{"formula": "non-crystalline Al₂SiO₅", "case": "one Ar atom", "xc": "rev-vdW-DF2 on r2SCAN+rVV10 geometries", "remark": "not checked against measurements; a learned potential made the glass", "median Ea for permeation (highest transition state on the easiest route through the glass vs. the free gas, n = 5 cells) [eV]": 3.11}
{"formula": "wurtzite GaN doped with 33.3% In on the cation sites", "case": "(0001) film at -2% biaxial strain, one quasi-random Ga32In16N48 cell, single domain", "xc": "r2SCAN+rVV10", "remark": "not checked against measurements", "e33 [C/m2]": 0.73, "e31 [C/m2]": -0.70, "e15 [C/m2]": -0.48, "thin-film piezoelectric stress constant e31,f (clamped) [C/m2]": -0.91}
{"formula": "AlH₃/Co(0001)", "xc": "rev-vdW-DF2", "remark": "this method missed its lab check; some starts fell apart, so it may be short-lived", "adsorption energy (negative values indicate binding) [eV]": -2.44, "formation energy from bulk Al and gaseous H₂ [eV]": -1.06}
{"formula": "the aqueous cleavage of the Si-Br bond of SiH2(SiH3)-Br (a cluster model of silicon after a halogen's etch) by water", "case": "3 further explicit waters, in pure water, associative path", "xc": "ωB97M-V/C-PCM//B3LYP-D4", "remark": "this method missed its lab check; no saddle was found, so a constrained structure stands in for it", "Gibbs free energy of the first transition state (Si-O bond formation) relative to the separated reactants at 25 °C [kJ/mol]": 27.5}
{"formula": "In-Ga-Zn oxide (amorphous, 2:1:2 metal atomic ratio)", "case": "O atom (bonded to 1 In and 2 Ga; 2.96 Å from the defect) at an O vacancy (charge 0; the missing O was bonded to 1 In, 1 Ga and 1 Zn; nearest metals Ga at 1.6 Å, Zn at 1.6 Å, In at 2.0 Å, In at 3.5 Å and Ga at 3.6 Å)", "xc": "LAK on r2SCAN geometries", "remark": "such values missed their lab check; a learned potential made the glass", "C_Q(¹⁷O) [MHz]": -3.35}
{"formula": "TaN", "sg": "P-62m, no. 189", "case": "V_N–Cl complex, Cl next to 5 Ta and 4 N, including the vacancy's formation, Cl taken from Cl2 gas, removed N referred to the pure element", "xc": "r2SCAN", "remark": "not checked against measurements", "solution energy without ZPE correction [eV]": 6.76, "solution energy E_sol including zero-point energy [eV]": 6.82}
{"formula": "A-La₂O₃", "case": "Zn at the La position, net spin 2 μB at charge +1 and 1 μB at charge 0", "xc": "r2SCAN", "remark": "the same atoms are lower as another defect; the host also self-traps holes; such energies were too low in their lab check", "vertical hole photoionization energy of the defect in charge state +1 [eV]": 1.05}
{"formula": "gas-phase reaction ZnH(vinyl) → ZnH2 + C2H2", "xc": "PBE0-D3(BJ)", "remark": "not checked against measurements", "enthalpy of reaction at 298 K [kJ/mol]": 181.7, "reaction entropy ΔSr (298 K, 1 bar) [J/(mol K)]": 115}
{"formula": "α-quartz SiO2(0001) with 9.7 geminal silanols per nm², after adsorbing 0.7 HCl per nm²", "case": "removal of one surface atom as H2O(g), 1.44 nm² cell", "xc": "r2SCAN+rVV10", "remark": "not checked against measurements; an upper bound", "energy required for removal at the least strongly held site found, any ligands being taken from the surface [eV]": 0.86}
{"formula": "4H-SiC", "sg": "P63mc", "case": "B on Si's site next to a vacancy of Si, on the hexagonal site of Si and the hexagonal site of Si, net spin 2 μB at charge -1 and 3 μB at charge -2, in a metastable form at charge -1", "xc": "HSE06", "remark": "may be a broken-symmetry spin state; the spin is unsure; the pair isn't bound at some charges; such values missed their lab check", "ΔE_rel at q = -1, initial geometry q = -2 [eV]": 0.23, "Huang–Rhys factor on the q = -1 potential energy surface, starting from the q = -2 structure": 3.4, "effective phonon energy at charge -1, -1/-2 configuration coordinate [meV]": 53, "ΔE_rel at q = -2, initial geometry q = -1 [eV]": 0.23, "Huang–Rhys factor on the q = -2 potential energy surface, starting from the q = -1 structure": 3.4, "effective phonon energy at charge -2, -1/-2 configuration coordinate [meV]": 53}
{"formula": "low-density a-InGaZnO₄ model with ρ = 5.24 g·cm⁻³", "case": "In atom (bonded to 4 O; to 5 O without the defect; 3.24 Å from the defect) at interstitial H (charge -1; as a hydroxyl; nearest metals Zn at 2.7 Å, In at 2.7 Å, Ga at 3.0 Å, Ga at 3.1 Å and In at 3.2 Å)", "xc": "r2SCAN", "remark": "such values missed their lab check, which had only other elements; a learned potential made the glass; metals trap two of the electrons, and in HSE06 such forms are almost never as stable as charge +1; includes a lasting rearrangement of the glass", "¹¹⁵In NQCC (C_Q) [MHz]": -169, "asymmetry parameter of the nuclear quadrupole interaction": 0.29}
{"formula": "In-Ga-Zn oxide (amorphous, 1:1:2 metal atomic ratio)", "case": "O atom (bonded to 1 In, 1 Ga and 1 Zn; 1.85 Å from the defect) at interstitial H (charge -1; as a hydroxyl; nearest metals Ga at 2.4 Å, In at 2.7 Å, In at 2.8 Å, Zn at 3.0 Å and In at 3.0 Å)", "xc": "HSE06 on r2SCAN geometries", "remark": "such values missed their lab check; a learned potential made the glass; it may ionize in a larger cell; metals trap two of the electrons, and in HSE06 such forms are almost never as stable as charge +1; includes a lasting rearrangement of the glass", "C_Q(¹⁷O) [MHz]": 3.80}
{"formula": "clean W(110) single-crystal surface", "case": "ordered monolayer of the carboxylic acid C13H10O2 (R-COOH → RCOO* + ½ H2, R = biphenyl-4-yl), 3.54 molecules per nm², 1 per cell", "xc": "rev-vdW-DF2", "remark": "this kind of calculation missed its lab check; a carboxylate has bent over, and binds through its carbon too", "film thickness from the topmost atom of the uncoated substrate to the topmost atom of the monolayer, ignoring hydrogen [Å]": 8.8}
{"formula": "bare Ru(0001)", "case": "surface Ru atom (bonded to 9 Ru, and to C of the adsorbate; 0.1 Å above the adsorbate-free surface's top heavy atom; one of 2 alike) beside the adsorbed product of the step ZnEt* → Zn* + Et* (earlier: ZnEt2 dissociates at its bond to Et), coverage 0.99 per nm²", "xc": "RPBE ΔSCF on r2SCAN+rVV10 geometries", "remark": "its lab check passed, but had no case like this; the product may have lower forms", "Ru 3d5/2 binding energy (referenced to the Fermi level, calibrated to one measured line) [eV]": 279.78, "Ru 3d5/2 core-level shift with respect to the substrate line [eV]": -0.21}
{"formula": "In-Ga-Zn oxide (amorphous, 1:2:1 metal atomic ratio)", "case": "O atom (bonded to 2 In and 1 Zn; 3.15 Å from the defect) at an O vacancy (charge +2; the missing O was bonded to 3 Ga; nearest metals Ga at 2.5 Å, Ga at 2.6 Å, Ga at 2.8 Å, Zn at 3.5 Å and Ga at 3.6 Å)", "xc": "r2SCAN", "remark": "such values missed their lab check; a learned potential made the glass; includes a lasting rearrangement of the glass", "C_Q(¹⁷O) [MHz]": 5.27, "asymmetry parameter of the nuclear quadrupole interaction": 0.46}
{"formula": "diamond cubic Si", "sg": "Fd-3m", "case": "interstitial Au, in the lowest form on its migration path", "xc": "PBEsol", "remark": "the same calculation in r2SCAN missed its lab check", "minimum principal component of the elastic dipole tensor, charge state +1, Fermi level at the valence band maximum (positive for expansion) [eV]": 8.5, "second-largest principal value of the elastic dipole tensor Pij at q = +1 with the Fermi level at the valence band edge (positive sign for expansion) [eV]": 11.5, "highest principal component of the elastic dipole tensor, P_max (charge state +1, Fermi level at the valence band maximum, positive for expansion of the host) [eV]": 11.5}
{"formula": "transfer of one H atom from adsorbed cyclo[CH₂CHCHCHCHCH] to the Rh(211) surface to leave adsorbed C₆H₆", "xc": "RPBE//rev-vdW-DF2", "remark": "not checked against measurements", "surface reaction energy ΔE, each adsorbate in its own cell [eV]": -0.49}
{"formula": "hydroxylated monoclinic HfO₂ (-111) facet with 2.3 terminal OH and 2.3 μ-OH groups per nm²", "case": "surface O atom (bonded to H, O and Hf; donating an H bond to F; 0.1 Å below the adsorbate-free surface's top heavy atom) beside reacted F2 (split into 2 × F (on Hf)), coverage 0.76 per nm²", "xc": "r2SCAN ΔSCF on r2SCAN+rVV10 geometries", "remark": "its lab check passed, but had no case like this; other products may be lower", "initial-state term of ΔEB(O 1s) relative to the substrate line [eV]": 2.86}
{"formula": "bare Mo(110)", "case": "surface Mo atom (bonded to 10 Mo, and to 2 Cl of the adsorbate; 0.1 Å above the adsorbate-free surface's top heavy atom) beside the adsorbed product of the step MoCl5 → MoCl4* + Cl*, coverage 0.89 per nm²", "xc": "r2SCAN on r2SCAN+rVV10 geometries", "remark": "the product may have lower forms", "initial-state Bader charge of Mo (no core hole) [e]": 0.21, "QTAIM charge of Mo in the presence of the core hole, including the hole's charge [e]": -0.20}
{"formula": "gas-phase ligand exchange Rh(Me-amd)(CO)2 + BH3 → RhH(CO)2 + BH2N(C(CH3)(NCH3))(CH3)", "case": "Me-amd: N,N'-dimethylacetamidinate", "xc": "r2SCAN-D4//ωB97X-D3(BJ)", "remark": "not checked against measurements", "relative enthalpy ΔH of the singlet TS in step 2 of 2 at 298 K (separated reactants as zero) [kJ/mol]": -114.4}
{"formula": "F-43m SiGe host with aluminum incorporated at 3.12% of the silicon lattice positions (7.3×10²⁰ cm⁻³)", "case": "ordered alloy, periodic array of neutral dopants, at the undoped r2SCAN lattice, no spin-orbit coupling", "xc": "r2SCAN", "remark": "not checked against measurements", "doped-to-undoped band velocity ratio at the Fermi surface, corrected for supercell band folding": 0.99, "band-unfolding weight on the Fermi surface [%]": 92, "fraction of the band's weight on aluminum at the Fermi surface [%]": 2.5, "projected weight of the undoped band on the atom to be replaced, at the Fermi surface [%]": 1.3}
{"formula": "electron-induced dipolar dissociation of gaseous Fe(CO)(NO) into Fe(CO)⁺ and NO⁻", "xc": "ωB97M-V//ωB97X-D3(BJ)", "remark": "not checked against measurements; unsure, as CCSD(T) disagrees; spin-contaminated", "reaction threshold energy from thermochemistry at 0 K [eV]": 8.48}
{"formula": "clean Cu(111) single-crystal surface", "case": "ordered monolayer of the phosphonic acid C11H25O3P (R-PO(OH)2 → RPO3H* + ½ H2, R = undecyl)", "xc": "rev-vdW-DF2", "remark": "this kind of calculation missed its lab check", "surface density that minimises the energy per adsorbed molecule (3.64, 4.55 and 5.21 compared) [molecules/nm²]": 4.55}
{"formula": "amorphous gallium zinc oxide with an atomic Ga:Zn ratio of 1:5", "case": "Ga atom (bonded to 4 O; 3.02 Å from the defect) at interstitial H (charge +1; as a hydroxyl; nearest metals Zn at 2.3 Å, Zn at 2.4 Å, Zn at 2.5 Å, Zn at 2.7 Å and Zn at 3.0 Å)", "xc": "LAK on r2SCAN geometries", "remark": "such values missed their lab check; a learned potential made the glass", "⁷¹Ga NMR quadrupolar coupling parameter C_Q [MHz]": -20.4}